Calculated properties

cubic AlTaTiW (F-43m) | hybrid DFT (HSE06) (remark: doubtful: it includes the strain energy of another functional's geometry) | formation energy -0.23 eV per atom
ScGeSe (P4/nmm), (100) surface, 5.5 Å film | N12 (remark: doubtful: it includes the strain energy of another functional's geometry) | surface formation energy 1.14 J/m²